r2SCAN gives the (001) surface of Mo2C (Pbcn) (ζ-Fe2N-type structure, axes a < c < b, 15.6 Å slab, relaxed in the 1×1 cell, a cut that shares one atomic plane's atoms between the two sides, with C outermost on both sides, for the Mo atom 0.81 Å below the outermost atom) an outward displacement from the ideal bulk position of -0.09 angstrom, an in-plane displacement from the bulk position of 0.23 angstrom, a partial charge from Bader analysis of 0.62 e and a closest Mo-C contact of 2.012 angstrom.
r2SCAN with a full core hole gives an O atom (neighbours Ga at 1.89 Å (which has 4 O), Ga at 1.93 Å (4 O), Ga at 1.93 Å (4 O)) in amorphous In-Ga-Zn oxide (In:Ga:Zn = 1:4:1) (defect-free, quenched sample 1, 1 eV broadening, energy scale calibrated to ZnO's measured peak) (remark: not checked against measurements; a learned potential made the glass) an O K-edge peak absorption cross section (single peak) of 1.36 Mb.
r2SCAN ΔSCF on HSE06 geometries gives a Hf atom (bonded to 5 O at 2.05 to 2.12 Å; 2.1 Å from the defect's centre; 1.3 Å into the amorphous HfO2 from the interface) at an O vacancy (charge 0; 1.8 Å into the amorphous HfO2 from the interface) in a stack of amorphous HfO2 on amorphous InGaZnO4 (remark: atoms' shifts narrowly missed their lab check; one small model of the interface; this charge may be bound only by the small cell; the frozen core made Hf's shifts 21% too large in test molecules) a Hf 4f core-level shift (CLS) referenced to the same atom in the defect-free cell of -0.59 eV.
LAK on r2SCAN geometries predicts that an In atom (bonded to 5 O at 2.07 to 2.24 Å) in am-In2O3 (quenched, defect-free, sample ID 5) (remark: such values missed their lab check, which had only other elements; a learned potential made the glass) has a nuclear quadrupole interaction constant C_Q(¹¹⁵In) of -220 MHz.
optB88-vdW//rev-vdW-DF2 gives chd adsorbed on Ir(111) precovered with 1.9 (EtCp) per nm² (1.61 nm² cell, chd: 1,3-cyclohexadiene) (remark: the same calculation in rev-vdW-DF2 missed its lab check on clean surfaces) a surface binding energy of the adsorbate, E_b (negative if bound) of -2.05 eV.
r2SCAN predicts that yttrium and phosphorus co-doped tetragonal-phase HfO2 (P42/nmc), at 6.25% and 6.25% of cation sites, respectively (zero pressure, one Hf28Y2P2O64 SQS) (remark: the same calculation in r2SCAN+rVV10 missed its lab check; the tetragonal cell is distorted, and is tetragonal only on average) has a ⟨ε^S⟩, static relative permittivity of 30.7, a smallest principal component of the clamped static dielectric tensor of 22.5, an intermediate principal component of the static permittivity tensor (clamped) of 33.6 and a greatest principal value of the static relative permittivity tensor at zero strain change of 36.1.
optB88-vdW//rev-vdW-DF2 predicts that the reaction SiHCl3* → SiHCl2* + Cl* on Si-terminated C54-TiSi2(111) precovered with 1.7 C6H6 per nm² (1.82 nm² cell) (remark: not checked against measurements; an adsorbed state may be short-lived) has a ΔE_rxn (species adsorbed separately) of -0.64 eV.
r2SCAN+rVV10 predicts that the reaction Ta-O + CH3OH → Ta-OCH3 + H-O of one molecule with one Ta-O bond in Ta2O5 in non-crystalline form (for one 1.9 Å Ta–O bond chosen for its low-energy transition state, attacked Ta coordinated by 6 O, leaving O by 2 Ta, Ta–O–Ta angle 130°) (remark: a learned potential made the glass; other bonds change too; the attacked bond doesn't fully break) has a zero-point energy correction to the transition-state energy relative to the free gas and the empty glass of 0.01 eV and a change in zero-point energy on reaction (from the free molecule and the empty glass) of 0.10 eV.
HSE06 on r2SCAN geometries predicts that the N recoil in boron nitride (F-43m, #216) (one 29.7 eV recoil event along [1 0.08 0.09] in a 184-atom cell at 0 K, 4-fold coordinated by B, launched 55° from the vector to a bonded neighbour, initial line of flight passing 0.5 Å from the N atom 3.6 Å ahead) (remark: not checked against measurements) has a trajectory maximum of E_pot − E_pot(perfect crystal) of 26.17 eV.
r2SCAN predicts that an O atom (bonded to 2 Ga and 2 Zn; 3.00 Å from the defect) at an O vacancy holding one H (charge +1; as H on metal; the missing O was bonded to 2 Ga and 1 Zn; nearest metals Ga at 1.8 Å, Zn at 2.0 Å, Ga at 2.8 Å, Zn at 3.3 Å and Ga at 3.5 Å) in amorphous 1:3:2 indium-gallium-zinc oxide (remark: such values missed their lab check; a learned potential made the glass; includes a lasting rearrangement of the glass) has a ¹⁷O quadrupole coupling constant (C_Q) of 2.76 MHz and an EFG tensor asymmetry of 0.05.
r2SCAN predicts that the (11-20) face of zinc metal (P63/mmc, #194) (Zn, 2.40 Å below the outermost atom, one surface of a 15.7 Å, 1×1 relaxed slab cut across a 1.30 Å interlayer gap) (remark: may depend on the slab's thickness) has an outward displacement from the ideal bulk position of -0.03 angstrom, a minimum of 2 distinct lateral relaxations relative to the bulk site of 0.23 angstrom, an in-plane shift from the bulk-terminated position, upper of its 2 distinct values of 0.27 angstrom, a partial charge from Bader analysis of -0.01 e, a shortest Zn-Zn distance, lower of its 2 distinct values of 2.542 angstrom and a shortest Zn-Zn distance, higher of its 2 distinct values of 2.553 angstrom.
HISS gives interstitial O near the interfaces of HfO2 over SiO2 on Si(110) (0.4 Å into the Si from interface 1, the upper (110) face of Si against SiO2, bonded to 2 Si at charge 0, bonded to 2 Si at charge -2, Fermi level at the VBM of Si, against O2 molecules) (remark: one site in one model; not checked against measurements) an E_form(q = 0) of -4.00 eV.
r2SCAN predicts that an H on metal at an O vacancy holding two H (charge +2) in amorphous In-Zn-O with In:Zn = 5:1 (remark: such values missed their lab check, which had only other elements; a learned potential made the glass; some sites include a lasting rearrangement of the glass) has a mean magnitude of the ²H quadrupolar coupling constant C_Q over 7 sites of 0.052 MHz, a minimum magnitude of the ²H quadrupolar coupling constant C_Q over 7 sites of 0.041 MHz, a ²H C_Q magnitude (max. of 7 sites) of 0.067 MHz, a spread (1 s.d.) in the absolute value of the nuclear quadrupole coupling constant C_Q of ²H among 7 sites of 0.009 MHz, a ⟨abs(C_Q)⟩ of ²H over 3 sites bonded to 2 In of 0.055 MHz and an average of abs(C_Q) for hydrogen-2 over the 3 sites where it is bound to 1 In and 1 Zn of 0.051 MHz.
r2SCAN+rVV10//rev-vdW-DF2 gives the reaction CH3C(O)CHCHCHCH* → CH2C(O)CHCHCHCH* + H* on Pt(111) (remark: the same calculation in rev-vdW-DF2 missed its lab check) an activation barrier relative to the adsorbed reactant of 0.81 eV.
ωB97M-V/SMD//B3LYP-D4 predicts that NH2O⁻ attack in aqueous solution that breaks the Si–Si bond of SiH-Si at a (111)-type corner of a ten-atom silicon cage passivated with hydrogen (3 additional explicit H₂O, etchant at 1 mol L⁻¹, associative reaction path) (remark: this method missed its lab check) has a gas-phase ΔE_el part of the activation Gibbs energy at 25 °C of -24.2 kJ/mol, a continuum solvation term of the activation Gibbs energy ΔG‡ at 25 °C of 56.3 kJ/mol, a ZPE contribution to ΔG‡ at 25 °C of -13.0 kJ/mol, a thermal enthalpy term in the activation free energy at 25 °C of 4.6 kJ/mol and a -TΔS term in the Gibbs free energy barrier at 25 °C of 45.5 kJ/mol.
HSE06 gives B(Si)-Al(Si) in β-trisilicon tetranitride (P63/m, #176) (charge -1, spin 1/2, about Cs symmetry, nucleus: N with 1 B at 1.59 Å and 2 Si at 1.73 Å, 2.58 Å from the atom with the most spin, mean of 2 alike) a ¹⁴N principal hyperfine coupling constant (smallest in magnitude) of 3.14 MHz, a principal component of A(¹⁴N) with the second-largest magnitude of 3.17 MHz, a largest-magnitude principal component of the nitrogen-14 hyperfine interaction of 8.42 MHz and a core-polarization contribution to the ¹⁴N isotropic hyperfine coupling constant of -1.51 MHz.
DD-r2SCAN gives Y(Zr)-Nb(Zr) in monoclinic zirconium oxide (most stable geometry for each charge state) (remark: not checked against measurements) a defect relaxation volume in charge state -1 at E_F = E_VBM of 5.1 Å³ and a V_rel (q = -1, E_F = CBM) of 4.8 Å³.
r2SCAN-D4//ωB97X-D3(BJ) gives the gas-phase ligand exchange Sc(Me-amd)Cp2 + SiH2Cl2 → ScCp2Cl + SiH2ClN(C(CH3)(NCH3))(CH3) (Me-amd: N,N'-dimethylacetamidinate) (remark: not checked against measurements) an enthalpy of the singlet transition state for step 2 of 2 relative to the separated reactants at 298 K of 14.5 kJ/mol.
G0W0@ωB97X-D3(BJ)//ωB97X-D3(BJ) gives gaseous HNiPr2 (name: diisopropylamine) an ionization energy of occupied level 1, counted from the highest, degenerate levels grouped of 8.7 eV, an ionization energy of occupied level 2, counted from the highest, degenerate levels grouped of 11.7 eV, an ionization energy of occupied level 3, counted from the highest, degenerate levels grouped of 11.8 eV, an ionization energy of occupied level 4, counted from the highest, degenerate levels grouped of 12.1 eV, an ionization energy of occupied level 5, counted from the highest, degenerate levels grouped of 12.6 eV and an ionization energy of occupied level 6, counted from the highest, degenerate levels grouped of 13.3 eV.
r2SCAN on r2SCAN+rVV10 geometries predicts that the adsorbed product of the step O-GaEt2* + NH3 → O-GaEt(NH2)* + C2H6 (earlier: GaEt3 binds at O-H and loses Et as C2H6) on α-cristobalite SiO2(101) with 4.9 Q³ silanols/nm² (surface concentration Γ = 0.61 nm⁻²) (remark: the product may have lower forms) has an adsorbate-induced vacuum level shift relative to the adsorbate-free surface of -0.40 eV.
r2SCAN predicts that brittle cleavage parallel to the (100) crystallographic plane of indium(III) phosphide (F-43m, #216) (complementary P- and In-terminated surfaces, initial interplanar distance 1.48 Å at the cleavage plane) (remark: may depend on the slab's thickness) has a maximum local magnetic moment at large rigid separation of 0.31 μB.
HSE06 on r2SCAN geometries predicts that an In atom (bonded to 5 O; 2.76 Å from the defect) at an O vacancy (charge 0; the missing O was bonded to 3 In and 1 Ga; nearest metals In at 1.5 Å, In at 2.4 Å, Ga at 2.5 Å, In at 2.6 Å and In at 2.8 Å) in amorphous In-Ga-O with In:Ga = 3:1 (remark: such values missed their lab check, which had only other elements; a learned potential made the glass; it may ionize in a larger cell; includes a lasting rearrangement of the glass; the sign means little, as η is near 1) has a nuclear quadrupole interaction constant C_Q(¹¹⁵In) of -145 MHz.
r2SCAN gives RuSi (Pm-3m) (in uniaxial strain normal to (111), lateral lattice held) a minimum phonon frequency over q-points commensurate with a small supercell at a tensile strain of 6% (excluding acoustic modes at Γ, imaginary given as negative) of 2.04 THz.
rev-vdW-DF2//r2SCAN+rVV10 predicts that the etch step *RuO2 + *O → RuO3(g) (the Ru is an adatom, and takes O from the terrace) on Ru(10-10) with 1.1 O per nm² on its terrace (0.92 nm² cell) (remark: not checked against measurements; a higher saddle may lie on the way; its electronic state is in doubt; r2SCAN+rVV10's magnetism here may be an artefact; the saddle may be that of another motion) has an energy barrier of 0.65 eV, a backward barrier from the adsorbed product state of 0.06 eV and a highest overall barrier between any state and a later state, with the desorption step counted of 7.04 eV.
r2SCAN gives B on Ga's site next to Mn on Ga's site in wurtzite GaN (P63mc) (charge +1, C1 symmetry, local vibrational mode: the 6th highest of 10, mostly of atoms other than the defect's B, in a phonon gap) a fractional contribution to the mode's kinetic energy from the smaller contributor of 2 nitrogen atoms 1.67 Å from the defect's boron of 0.06.
PBEsol on rescaled r2SCAN geometries gives an unsupported nanowire of diameter 0.75 nm with its axis along [001], made of titanium trialuminide (I4/mmm, #139) (D0₂₂ structure, 24 atoms per repeat, Al18Ti6, 300 K, current along the wire axis) (remark: not checked against measurements; partly reconstructed from the ideal cut) a ballistic-limit conductance (chemical potential shift Δμ = -0.2 eV) of 1.01 G₀, a ballistic-limit conductance (chemical potential shift Δμ = -0.1 eV) of 1.01 G₀, a ballistic-limit conductance (chemical potential shift Δμ = +0.1 eV) of 1.65 G₀ and a ballistic-limit conductance (chemical potential shift Δμ = +0.2 eV) of 1.51 G₀.
harmonic transition-state theory on optB88-vdW//rev-vdW-DF2 predicts that Si3H8* → SiH3SiH2* + SiH3* on Si-terminated CoSi2(111) with 1.8 PF3 nm⁻² preadsorbed (in-plane cell area 1.12 nm²) (remark: the same calculation in rev-vdW-DF2 missed its lab check on clean surfaces' barriers; an adsorbed state may be short-lived) has a log10 of the reverse reaction rate per site in s⁻¹ at unit coverages and 300 °C of -4.5.
HSE06 predicts that Hf0.5Zr0.5O2:Tm (Pca2₁, 6.25% cation-site substitution, 1.56% of O sites vacant for charge balance) (zero pressure, one Hf15Zr15Tm2O63 SQS) (remark: not checked against measurements) has a lattice parameter a of 5.266 angstrom, a b lattice parameter of 5.060 angstrom and a cell length c of 5.098 angstrom.
PBEsol (partly with r2SCAN force constants) + T-matrix predicts that Li on Al's site in zinc-blende AlAs (F-43m) (charge -2) (remark: not checked against measurements; the defect's scattering is probably a little low; a charged defect's resonance can depend on the cell's size; the change in the bonds probably reaches beyond the atoms calculated) has a lowest-lying phonon scattering resonance frequency, phase-shift derived, sharp or broad of 4.4 THz.
r2SCAN+rVV10 gives 2-atom W cluster on the clean buckled-dimer Ge(100)-p(2×2) surface (lowest-energy structure found, surface reactions included) (remark: may include a change of the surface itself; an atom lies within the surface; the lowest form lies wholly beneath the top layer; it reacts with the surface, and a lower structure may well be missing) a minimum W-W interatomic distance in the cluster of 2.43 angstrom and a net spin magnetization of the cluster by Hirshfeld partitioning of 0.0 μB.
r2SCAN predicts that an O atom (bonded to 4 Zn; 3.13 Å from the defect) at an O vacancy (charge +2; the missing O was bonded to 1 Ga and 2 Zn; nearest metals Zn at 2.0 Å, Ga at 2.0 Å, Zn at 2.2 Å, Ga at 3.2 Å and Zn at 3.2 Å) in amorphous Ga-Zn-O with Ga:Zn = 1:2 (remark: not checked against measurements; a learned potential made the glass; includes a lasting rearrangement of the glass; without the cell's charged background, about 0.2 eV higher per unit of positive charge; with the core hole its sign may differ) has an O 1s binding energy shift in the initial-state approximation, relative to the O mean in the pristine film of 0.32 eV and an initial-state O 1s core-level binding energy shift relative to the same atom in the defect-free structure of -0.03 eV.
a collision-limit estimate on PBE0-D3(BJ) predicts that the gas-phase reaction AlMeF2 → AlMeF + F (remark: not checked against measurements) has a log₁₀ of the upper-bound high-pressure-limit rate coefficient in s⁻¹ at 200 °C of -52.8, a log₁₀ of the upper-bound high-pressure-limit rate coefficient in s⁻¹ at 300 °C of -40.6 and a log₁₀ of the upper-bound high-pressure-limit rate coefficient in s⁻¹ at 400 °C of -32.0.